Calculated properties

Q: What does r²SCAN give for Co3NiSe4 (P-43m, No. 215)?
A: The average Bader volume of Ni is 12.3 Å³, the average Bader volume of Co is 12.9 Å³ and the average Bader volume of Se is 26.9 Å³.

Q: What does r²SCAN give for UTm2Ca3N6 (C2/m, No. 12)?
A: The average Bader volume of Ca is 12.2 Å³, the average Bader volume of Tm is 12.9 Å³, the average Bader volume of U is 15.0 Å³ and the average Bader volume of N is 15.8 Å³.

Q: What does r²SCAN+rVV10 give for C13H10CdFNO5 (P-1)?
A: The average Bader volume of N is 13.1 Å³, the average Bader volume of H is 5.4 Å³, the average Bader volume of Cd is 15.1 Å³, the average Bader volume of C is 9.3 Å³, the average Bader volume of O is 16.2 Å³ and the average Bader volume of F is 16.1 Å³.

Task: estimate the r²SCAN result for LaPtGe (Imm2).
Answer: average Bader volume of La 20.8 Å³, average Bader volume of Pt 25.1 Å³ and average Bader volume of Ge 19.4 Å³

Task: estimate the r²SCAN result for Cr4InNaS8 (F-43m, No. 216).
Answer: average Bader volume of Na 8.9 Å³, average Bader volume of In 19.7 Å³, average Bader volume of Cr 10.0 Å³ and average Bader volume of S 25.9 Å³

Task: estimate the r²SCAN result for LaIrGa5 (P4/mmm).
Answer: average Bader volume of La 20.7 Å³, average Bader volume of Ir 23.2 Å³ and average Bader volume of Ga 18.5 Å³

Q: What does r²SCAN give for Cu4Hf3Si6 (I4/mmm, No. 139)?
A: The average Bader volume of Hf is 13.6 Å³, the average Bader volume of Cu is 12.3 Å³ and the average Bader volume of Si is 16.6 Å³.

Q: What does r²SCAN give for Zr4BN (Imma)?
A: The average Bader volume of Zr is 18.9 Å³, the average Bader volume of B is 17.6 Å³ and the average Bader volume of N is 12.7 Å³.

Q: What does r²SCAN+rVV10 give for C9H8N2O7S (P-1, No. 2)?
A: The average Bader volume of C is 9.2 Å³, the average Bader volume of H is 3.4 Å³, the average Bader volume of O is 16.3 Å³, the average Bader volume of N is 10.0 Å³ and the average Bader volume of S is 4.9 Å³.

Task: estimate the r²SCAN result for CrIn2YS6 (R3, No. 146).
Answer: average Bader volume of Y 14.4 Å³, average Bader volume of In 16.0 Å³, average Bader volume of Cr 10.0 Å³ and average Bader volume of S 26.8 Å³

Q: What does r²SCAN+U give for Tl3UBr6 (P21/c)?
A: The average Bader volume of Tl is 33.8 Å³, the average Bader volume of U is 22.8 Å³ and the average Bader volume of Br is 41.4 Å³.

Q: What does r²SCAN give for LaCu9Sn4 (I4/mcm)?
A: The average Bader volume of La is 23.4 Å³, the average Bader volume of Cu is 13.7 Å³ and the average Bader volume of Sn is 20.4 Å³.

Q: What does r²SCAN give for CuIrRhTi (Pmmm, No. 47)?
A: The average Bader volume of Ti is 8.7 Å³, the average Bader volume of Rh is 16.1 Å³, the average Bader volume of Ir is 18.4 Å³ and the average Bader volume of Cu is 11.0 Å³.

Task: estimate the r²SCAN result for Ga2Pt4La3 (C2/m, No. 12).
Answer: average Bader volume of La 20.9 Å³, average Bader volume of Pt 26.3 Å³ and average Bader volume of Ga 15.7 Å³

Q: What does r²SCAN give for PtCo5 (Amm2, No. 38)?
A: The average Bader volume of Co is 10.7 Å³ and the average Bader volume of Pt is 16.4 Å³.

Task: estimate the r²SCAN result for FeNi2Ge (P4/mmm, No. 123).
Answer: average Bader volume of Ni 11.3 Å³, average Bader volume of Fe 10.4 Å³ and average Bader volume of Ge 13.3 Å³

Task: estimate the r²SCAN+U result for CoLa4LiO8 (Cmmm, No. 65).
Answer: average Bader volume of Li 2.6 Å³, average Bader volume of La 17.6 Å³, average Bader volume of Co 7.4 Å³ and average Bader volume of O 12.7 Å³

Task: estimate the r²SCAN result for GaNi8Si2 (C2/m, No. 12).
Answer: average Bader volume of Ni 10.9 Å³, average Bader volume of Ga 11.5 Å³ and average Bader volume of Si 10.1 Å³

Task: estimate the r²SCAN result for Zn2CuRh3Mg3 (P-62m, No. 189).
Answer: average Bader volume of Mg 5.3 Å³, average Bader volume of Rh 22.5 Å³, average Bader volume of Cu 17.8 Å³ and average Bader volume of Zn 14.2 Å³

Task: estimate the r²SCAN+rVV10 result for Mg5Bi2 (C2/c).
Answer: average Bader volume of Mg 13.8 Å³ and average Bader volume of Bi 53.0 Å³

Task: estimate the r²SCAN result for GaCuBaP2 (C2/m, No. 12).
Answer: average Bader volume of Ba 28.3 Å³, average Bader volume of Cu 13.4 Å³, average Bader volume of Ga 14.7 Å³ and average Bader volume of P 27.4 Å³

Task: estimate the r²SCAN+U result for K2Co2S3O12 (P2_12_12_1, No. 19).
Answer: average Bader volume of K 19.7 Å³, average Bader volume of Co 9.2 Å³, average Bader volume of S 3.4 Å³ and average Bader volume of O 14.8 Å³

Q: What does r²SCAN give for HfTl2Si3O9 (P6_3/m, No. 176)?
A: The average Bader volume of Tl is 28.5 Å³, the average Bader volume of Hf is 9.8 Å³, the average Bader volume of Si is 2.8 Å³ and the average Bader volume of O is 15.8 Å³.

Task: estimate the r²SCAN result for Ga3FeTi2 (P6_3/mmc, No. 194).
Answer: average Bader volume of Ti 12.1 Å³, average Bader volume of Fe 14.9 Å³ and average Bader volume of Ga 16.2 Å³

Q: What does r²SCAN give for Ti8Si2Sb (C2/m)?
A: The average Bader volume of Ti is 13.3 Å³, the average Bader volume of Si is 23.6 Å³ and the average Bader volume of Sb is 29.9 Å³.

Task: estimate the r²SCAN result for Na2HP3O9 (P-1, No. 2).
Answer: average Bader volume of Na 8.2 Å³, average Bader volume of H 1.2 Å³, average Bader volume of P 2.9 Å³ and average Bader volume of O 16.8 Å³

Task: estimate the r²SCAN+U result for Ba5Fe3F19 (I4/m).
Answer: average Bader volume of Ba 24.0 Å³, average Bader volume of Fe 7.2 Å³ and average Bader volume of F 14.9 Å³

Q: What does r²SCAN give for HoCo2Ge2 (I4/mmm)?
A: The average Bader volume of Ho is 15.7 Å³, the average Bader volume of Co is 13.5 Å³ and the average Bader volume of Ge is 17.6 Å³.

Q: What does r²SCAN give for Al2Ni6Dy3 (Im-3m, No. 229)?
A: The average Bader volume of Dy is 18.0 Å³, the average Bader volume of Ni is 16.2 Å³ and the average Bader volume of Al is 10.9 Å³.

Task: estimate the r²SCAN result for TaVO5 (P4/n).
Answer: average Bader volume of Ta 9.3 Å³, average Bader volume of V 7.4 Å³ and average Bader volume of O 14.8 Å³

Q: What does r²SCAN+rVV10 give for SrTeSe2 (Pm, No. 6)?
A: The average Bader volume of Sr is 19.9 Å³, the average Bader volume of Te is 30.9 Å³ and the average Bader volume of Se is 33.1 Å³.

Task: estimate the r²SCAN+rVV10 result for HfFr2S3 (Cmcm, No. 63).
Answer: average Bader volume of Fr 42.8 Å³, average Bader volume of Hf 13.6 Å³ and average Bader volume of S 35.0 Å³